DFT results

Calculations on MoOF in C2/m with r²SCAN+U+rVV10 yield a mean atomic volume of 13 A^3/atom.

With r²SCAN, we obtain for Sr2CuZn3Sn4 in P-4m2 a mean atomic volume of 24 A^3/atom.

With r²SCAN, we obtain for CaPaO2N in I4/mcm a mean atomic volume of 15 A^3/atom.

With r²SCAN+rVV10, we obtain for InSb$_{2}$S$_{4}$I in C2/m a mean atomic volume of 25 A^3/atom.

Calculations on LaYAu$_{2}$Si$_{2}$ in P$\bar{3}$m1 with r²SCAN yield a mean atomic volume of 22 A^3/atom.

With r²SCAN+rVV10, we obtain for FrPt2Se3 in R-3m a mean atomic volume of 29 A^3/atom.

With r²SCAN, we obtain for Ca2PdPtGe4 in Amm2 a mean atomic volume of 19 A^3/atom.

Calculations on C$_{14}$H$_{10}$CdN$_{2}$O$_{5}$ in P2/c with r²SCAN+rVV10 yield a mean atomic volume of 10 A^3/atom.

With r²SCAN, we obtain for NdFe4B4 in P42/n a mean atomic volume of 11 A^3/atom.

Calculations on Sc$_{3}$Ir$_{2}$In$_{4}$ in P$\bar{6}$ with r²SCAN yield a mean atomic volume of 20 A^3/atom.

Calculations on SrCa$_{3}$Rh$_{8}$ in R3m with r²SCAN yield a mean atomic volume of 18 A^3/atom.

With r²SCAN, we obtain for Cu$_{3}$Ag in P2$_{1}$/m a mean atomic volume of 13 A^3/atom.